Calculated properties

With LAK on r²SCAN geometries, we obtain for an O atom (bonded to 3 In and 1 Ga; 3.96 Å from the defect) at interstitial H (charge -1; as H on metal; nearest metals Zn at 1.6 Å, Zn at 1.9 Å, In at 2.5 Å, Zn at 2.7 Å and In at 2.8 Å) in amorphous InGaZnO4 (cooled at 3 K/ps) (remark: such values missed their lab check; a learned potential made the glass; usually not the lowest form at this charge; includes a lasting rearrangement of the glass) a NQCC C_Q for ¹⁷O of 2.21 MHz.